DFT results

- Sc6InSn in P4/mmm, tetragonal: GGA-PBEsol spin-resolved e-ph coupling parameter λ (minority spin) 0.21, λ_tr (minority spin) 0.24
- trimanganese silicide (Mn3Si) in Fm-3m, cubic: GGA-PBEsol spin-resolved e-ph coupling parameter λ (minority spin) 0.057, λ_tr (minority spin) 0.06